First-principles data

formula; space group; theory; result; expt.
Zn3(SO4)2(TeO3); P1; DFT (r2SCAN); "crystal density 4.23 g/cc; energy above the lowest-energy combination of other phases 50 meV/atom; cohesive energy per atom 4.03 eV/atom"; -
CsNbF₆; R3m, No. 160; DFT-PBE; "crystal density 1.86 g/cc; energy above the lowest-energy combination of other phases 35 meV/atom; cohesive energy per atom 5.00 eV/atom"; -
BaPt₂Sb₂; P4/nmm, No. 129; DFT (r2SCAN); "crystal density 10.52 g/cc; energy above the lowest-energy combination of other phases -26 meV/atom; cohesive energy per atom 4.59 eV/atom; total density of states (TDOS) at EF 0.55 per eV per atom"; -
Ni₂CoGa; I4/mmm, No. 139; DFT-PBE; "crystal density 8.84 g/cc; energy above the lowest-energy combination of other phases 68 meV/atom; cohesive energy per atom 4.48 eV/atom; total density of states (TDOS) at EF 0.61 per eV per atom"; -
BiOF; P4/mmm, No. 123; DFT-PBE; "crystal density 8.29 g/cc; energy above the lowest-energy combination of other phases 46 meV/atom; cohesive energy per atom 4.02 eV/atom"; BiOF (zavaritskite, P4/nmm): density = 9.21 g/cm³ (calculated from X-ray cell)
GdZn; Pm3̄m, No. 221; DFT (r2SCAN); "crystal density 8.03 g/cc; cohesive energy per atom 3.09 eV/atom; total density of states (TDOS) at EF 0.61 per eV per atom"; density = 7.923 g/cm³ (CsCl type, powder, 302 K, X-ray diffraction)
α-V₂O₅; -; r2SCAN+U; crystal density 3.38 g/cc; density = 3.36 g/cm³ (orthorhombic)
GdY3O6; P-1; DFT-PBE; "crystal density 5.61 g/cc; energy above the lowest-energy combination of other phases 24 meV/atom; cohesive energy per atom 7.02 eV/atom"; -
Co₂H; Pnnm, No. 58; DFT (r2SCAN); "crystal density 8.49 g/cc; energy above the lowest-energy combination of other phases 67 meV/atom; cohesive energy per atom 3.86 eV/atom; total density of states (TDOS) at EF 0.51 per eV per atom"; -
NaMnO₂; Pnma, No. 62; r2SCAN+U; "crystal density 4.13 g/cc; energy above the lowest-energy combination of other phases 49 meV/atom"; NaMnO2 (β, Pmmn): density = 4.2 g/cm³
Hg₂B₆O₁₁; P1, No. 1; DFT-PBE; "crystal density 1.53 g/cc; cohesive energy per atom 5.74 eV/atom"; -
NaFeCr2O8; C2/m; r2SCAN+U; "crystal density 3.22 g/cc; energy above the lowest-energy combination of other phases -27 meV/atom"; -